DFT results

| Crystal | Symmetry | Method | B0 [GPa] |
|---|---|---|---|
| Fe3GaAl2 | P4/mmm | PET-OMat-S (machine-learned potential) | 166 |
| Cr4Ru8Be3Sn | Pm-3m, cubic | LDA | 281 |